Calculated properties

According to rMS-RPBEl, RuCoCuAl intermetallic in P4mm (+4.5% shear strain between [001] and [110]) has a magnetic moment of 0.5 μB per atom.

At the PBEsol+SOC level, hexagonal Gd2O3 in P-3m1 (+1.8% shear strain between [11-20] and [1-100]) shows a magnetic moment of 2.8 μB per atom.

According to GGA-PBEsol, NbTaCo3Ir intermetallic in R3m (remark: doubtful) has a magnetic moment of 0.1 μB per atom.

At the r²SCAN+rVV10 level, C14H16Cu2N8S4 in P-1 (at 1.5 GPa) shows a magnetic moment of 0.0 μB per atom.

According to LAK, rubidium gold nickel fluoride (Rb2AuNiF6) in Fm-3m has a magnetic moment of 0.1 μB per atom.

According to HSE06+D3, O in P42/mnm (at 1.5 GPa) has a magnetic moment of 1.0 μB per atom.

At the GGA-PBEsol level, Ru4IrCo intermetallic in P3m1 (-2.4% uniaxial strain along [11-20], other dimensions held) shows a magnetic moment of 0.2 μB per atom.

At the AM05 level, vanadium manganese carbide (V2Mn2C3) in C2/m shows a magnetic moment of 0.6 μB per atom.

According to GGA-PBEsol, Cr3Pt13 intermetallic in Amm2 (on the lattice of Cr3Ir13) has a magnetic moment of 0.4 μB per atom.

At the TASK level, molybdenum cobalt germanide (Mo2CoGe) in F-43m (on the lattice of Fe2CoGe) shows a magnetic moment of 0.2 μB per atom.

According to r²SCAN, MoCs2I3Br3 in P-3m1 (-1% biaxial strain in the (0001) plane) has a magnetic moment of 0.2 μB per atom.

According to r²SCAN-L, nickel manganese titanium oxide (NiMn2TiO6) in R3 has a magnetic moment of 0.6 μB per atom.

At the r²SCAN+SOC level, Mn2Ag intermetallic in I4/mmm (remark: not the ground state) shows a magnetic moment of 2.6 μB per atom.

At the GGA-PBEsol level, CrTlIO6 in C2 (spins up-up-down) shows a magnetic moment of 0.1 μB per atom.

At the GGA-PBEsol level, CoPd in Pnma shows a magnetic moment of 1.1 μB per atom. When CoPd (Fm-3m) is measured, the saturation moment per atom is 1.16 μB (extrapolated to 0 K and infinite field, magnetic induction).

According to r²SCAN, NbMoGa6 intermetallic in P4/mmm (on the lattice of NbMoAl6) has a magnetic moment of 0.1 μB per atom.